Within DFT (r2SCAN), the (012) facet of Ni4GeSi3 (#11) is found to have a r2SCAN E_ads(H2S, molecular) of -0.41 eV.